Calculated properties

tetragonal Hf4N2O5 [I4cm, #108] by HSE06 hybrid DFT (remark: without LO-TO splitting) => highest zone-center phonon frequency 792 cm⁻¹
Cu3BiTe4 [C2/m] by r2SCAN meta-GGA => density of states within about 0.2 eV of the Fermi level 0.387 states/eV per atom